Simulation summary

WPbCaO6 in No. 149 by PET-MAD-S 1.6 (machine-learned potential) → volume 13.9 Å³ per atom
Ca2MnO3 in Immm, on the lattice of Ca2CuO3 by BEEF-vdW → net moment 0.58 μB per atom
ordered Sc0.75In0.25N in No. 221, at 6 GPa by evGW@r2SCAN → calculated band gap 1.17 eV
Nb4GeC2Sb in No. 187 by DFT-PBEsol → bulk modulus 196 GPa
InRh2Li in No. 225 by HISS → lowest optical phonon at the zone centre (negative if imaginary) 175.5 cm⁻¹
Hf2NbSe6 in R-3 by rVV10 → energy of formation -1.07 eV per atom
Au2SnSb in R-3m, -0.75% biaxial strain in the (11-20) plane by hybrid DFT (HSE06) (remark: without LO-TO splitting) → top optical phonon 123 cm⁻¹
AlW2C in No. 194, -1.5% biaxial strain in the (10-10) plane by DFT-PBEsol (remark: without LO-TO splitting) → top optical phonon 717 cm⁻¹
Al3CuAg2 in No. 6 by r2SCAN+D3(BJ)-ATM → volume 15.3 Å³ per atom
GaInSTe2 in No. 9 by DFT (r2SCAN) (remark: doubtful: two programs disagree under PBEsol) → mean distance from Ga to its nearest neighbour 2.216 Å
Ta3MoGa2C2 in P3m1 by PBEsol+DMFT → largest lasting moment of a d shell in the paramagnet 0.088 μB, largest instantaneous moment of a d shell 1.747 μB, mass enhancement of the quasiparticles 1.030
GaPd6Nb in No. 123, on the lattice of NbNi6Ga by DFT (LDA) → density of states within about 0.2 eV of the Fermi level 0.165 states/eV per atom
MoGeO2 in No. 166 by DFT-PBEsol → lowest optical phonon at the zone centre (negative if imaginary) 75.72 cm⁻¹
In3GaNSb3 in R3m by DFT-PBEsol (remark: without LO-TO splitting) → top optical phonon 496 cm⁻¹
Cu3InY2O6 in No. 12 by SOGGA (remark: doubtful: it includes the strain energy of another functional's geometry) → energy of mixing from YCuO2 and InCuO2 in the R-3m structure 24.19 meV/atom
RuTi2Zr in No. 99 by DFT-PBEsol → elastic Debye temperature 376.8 K